GeSi6C (space group Pm), +1% biaxial strain in the (010) plane by PBEsol -> lattice parameter a 6.442 Å, unit-cell parameter b 3.634 Å, cell length c 6.465 Å, density ρ 2.942 g/cm^3, average nearest-neighbor distance ⟨d_NN⟩ 2.157 Å, min. C–1NN distance 1.995 Å
SbNbO4 (space group P4/mmm) by PBEsol -> lattice parameter a 3.565 Å, cell length c 5.197 Å, density ρ 7.004 g/cm^3, average nearest-neighbor distance ⟨d_NN⟩ 2.167 Å [lab value: SbNbO4 (stibiocolumbite, Pna21): density 5.68 g/cm³ (calculated from unit cell, X-ray)]
WNb2C3 (space group P-3m1) by PBE -> lattice parameter a 3.145 Å, cell length c 7.695 Å, density ρ 10.22 g/cm^3, average nearest-neighbor distance ⟨d_NN⟩ 2.212 Å, min. Nb–1NN distance 2.230 Å, distance from Nb to its farthest first-shell neighbor 2.245 Å
GaAlAsP (space group #8), [100] axis strained uniaxially by +3% by r2SCAN -> lattice parameter a 7.026 Å, unit-cell parameter b 11.71 Å, cell length c 6.836 Å, density ρ 3.835 g/cm^3, average nearest-neighbor distance ⟨d_NN⟩ 2.399 Å, min. Ga–1NN distance 2.392 Å
Hf₃S₃Te₂Se (space group #157), [112̄0] axis strained uniaxially by +2% by PBE+D3(BJ) -> lattice parameter a 6.448 Å, cell length c 6.157 Å, density ρ 7.152 g/cm^3, average nearest-neighbor distance ⟨d_NN⟩ 2.623 Å, min. S–1NN distance 2.531 Å, distance from S to its farthest first-shell neighbor 2.555 Å
TiVGe₂ (space group #25) by PBE -> lattice parameter a 2.941 Å, unit-cell parameter b 4.132 Å, cell length c 5.069 Å, density ρ 6.579 g/cm^3, average nearest-neighbor distance ⟨d_NN⟩ 2.661 Å, min. Ti–1NN distance 2.690 Å
HfSnS₂Se₂ (space group #156) by PBE+D3(BJ) -> lattice parameter a 3.702 Å, cell length c 12.00 Å, density ρ 6.054 g/cm^3, average nearest-neighbor distance ⟨d_NN⟩ 2.607 Å, min. Se–1NN distance 2.682 Å, distance from Se to its farthest first-shell neighbor 2.688 Å
Ca₃MnGe₂O₈ (space group #15) by PBE+U -> lattice parameter a 9.868 Å, unit-cell parameter b 5.504 Å, cell length c 13.90 Å, interaxial angle β in the conventional cell 92.10 deg
Tl₂SiF₆ (space group #225), (111)-plane biaxial strain: -2% by PBEsol -> lattice parameter a 8.373 Å, density ρ 6.242 g/cm^3, average nearest-neighbor distance ⟨d_NN⟩ 1.980 Å, min. F–1NN distance 1.704 Å, distance from F to its farthest first-shell neighbor 1.704 Å, out-of-plane strain ε_⊥ for the (111) orientation 2.610 % [lab value: unstrained Tl2SiF6 (Fm-3m): density 5.72 g/cm³; unstrained Tl2SiF6 (J1_1 (K2PtCl6 type), Fm-3m): a = 8.6 Å (diffraction)]
Li₂NbBiO₆ (space group #146) by PBEsol -> lattice parameter a 5.345 Å, cell length c 14.31 Å, density ρ 5.791 g/cm^3, average nearest-neighbor distance ⟨d_NN⟩ 2.014 Å
PdSe (space group #84) by PBEsol -> lattice parameter a 6.715 Å, cell length c 6.915 Å, density ρ 7.898 g/cm^3, average nearest-neighbor distance ⟨d_NN⟩ 2.433 Å [lab value: a = 6.72, c = 6.9 Å (tetragonal), density 7.8 g/cm³]
ZrSSe (space group P3m1), -2.4% uniaxial strain along [11-20] by PBE+D3(BJ) -> lattice parameter a 3.678 Å, cell length c 5.906 Å, density ρ 4.927 g/cm^3, average nearest-neighbor distance ⟨d_NN⟩ 2.586 Å, min. Zr–1NN distance 2.540 Å, distance from Zr to its farthest first-shell neighbor 2.701 Å
Ge₂SeTe (space group #8) by r2SCAN -> lattice parameter a 7.655 Å, unit-cell parameter b 4.064 Å, cell length c 6.991 Å, density ρ 5.654 g/cm^3, average nearest-neighbor distance ⟨d_NN⟩ 2.666 Å, interaxial angle β in the conventional cell 108.2 deg
Al4Se3S (space group P3m1), +3% biaxial strain in the (0001) plane by PBE+D3(BJ) -> lattice parameter a 3.795 Å, cell length c 15.85 Å, density ρ 3.167 g/cm^3, average nearest-neighbor distance ⟨d_NN⟩ 2.449 Å, min. S–1NN distance 2.386 Å, distance from S to its farthest first-shell neighbor 2.386 Å
BN (space group #187), (0001)-plane biaxial strain: +3% by rev-vdW-DF2 -> lattice parameter a 2.586 Å, cell length c 6.480 Å, density ρ 2.196 g/cm^3, average nearest-neighbor distance ⟨d_NN⟩ 1.493 Å, min. N–1NN distance 1.493 Å, distance from N to its farthest first-shell neighbor 1.493 Å [lab value: unstrained BN (phase not stated): density 2.25 g/cm³ (ceramic, 0 to 5% porosity); unstrained BN (α, hexagonal, P-6m2): a = 2.504, c = 6.661 Å]
SnGe₃O₈ (space group #65), [001] axis strained uniaxially by -3% by PBE -> lattice parameter a 6.503 Å, unit-cell parameter b 6.578 Å, cell length c 5.819 Å, density ρ 6.199 g/cm^3, average nearest-neighbor distance ⟨d_NN⟩ 1.903 Å, min. Sn–1NN distance 2.020 Å